First-principles data

Sn5S4Se (I4/mmm), on the lattice of Pb5S4Se
functional: r²SCAN
average nearest-neighbour interatomic distance: 2.759 Å
average Sn-site bond length (6 nearest neighbors): 3.009 Å

rhombohedral Mo₂O₆TiV (R3, rhombohedral), +3.6% biaxial strain in (0001), no Poisson relaxation
functional: r²SCAN
remark: doubtful: the cells may be in different spin or electronic states, so their differences needn't come from the stated change
average nearest-neighbour interatomic distance: 2.077 Å
smallest first-neighbour distance of oxygen: 2.052 Å
distance from oxygen to the furthest atom in its first coordination sphere: 2.138 Å

tetragonal ordered In₀.₅Ga₀.₅BN₂ (I-42m, tetragonal), uniaxial ε_[001] = +1.6%, ε⊥ = 0
functional: r²SCAN
average nearest-neighbour interatomic distance: 1.759 Å
smallest first-neighbour distance of boron: 1.673 Å
distance from boron to the furthest atom in its first coordination sphere: 1.673 Å

hexagonal Ag₂BaNi₃ (P6/mmm, hexagonal), lattice parameters set to BaPt₃Ag₂ values
functional: r²SCAN
average nearest-neighbour interatomic distance: 2.844 Å
average Ni-site bond length (8 nearest neighbors): 2.778 Å

tetragonal ordered Hg₀.₅Zn₀.₅SnSb₂ (I-4, tetragonal), [110], [001] shear strain component = +3%
functional: r²SCAN
average nearest-neighbour interatomic distance: 2.716 Å
smallest first-neighbour distance of mercury: 2.794 Å
distance from mercury to the furthest atom in its first coordination sphere: 2.808 Å

KNbO3 (Amm2), +2.4% biaxial strain in the (001) plane, other dimensions held
functional: r²SCAN
average nearest-neighbour interatomic distance: 2.077 Å
smallest first-neighbour distance of potassium: 2.749 Å
distance from potassium to the furthest atom in its first coordination sphere: 2.993 Å

ilmenite-type LiNbO3 (R-3), +3% shear strain between [1-100] and [11-20]
functional: HSE
average nearest-neighbour interatomic distance: 1.923 Å
smallest first-neighbour distance of niobium: 1.868 Å
distance from niobium to the furthest atom in its first coordination sphere: 2.135 Å

HfMo2VC4 (I4/mmm), on the lattice of HfNb2VC4
functional: r²SCAN
average nearest-neighbour interatomic distance: 2.197 Å
average Mo-site bond length (6 nearest neighbors): 2.227 Å

stannite-type CdCu₂Se₄Sn, uniaxial ε_[001] = +4.5%, ε⊥ = 0
functional: r²SCAN
average nearest-neighbour interatomic distance: 2.510 Å
smallest first-neighbour distance of cadmium: 2.695 Å
distance from cadmium to the furthest atom in its first coordination sphere: 2.695 Å

BaCd2AuZn (I4mm), on the lattice of BaMg2AuZn
functional: r²SCAN
average nearest-neighbour interatomic distance: 2.877 Å
average Cd-site bond length (8 nearest neighbors): 3.046 Å

Nb2AsP (Pc), +1.8% shear strain between [100] and [010]
functional: r²SCAN
average nearest-neighbour interatomic distance: 2.566 Å
smallest first-neighbour distance of niobium: 2.554 Å
distance from niobium to the furthest atom in its first coordination sphere: 2.611 Å

orthorhombic AlCaGaZn₂ (Imm2, orthorhombic), lattice parameters set to LaZn₂GaAl values
functional: r²SCAN
average nearest-neighbour interatomic distance: 2.662 Å
average Ca-site bond length (16 nearest neighbors): 3.347 Å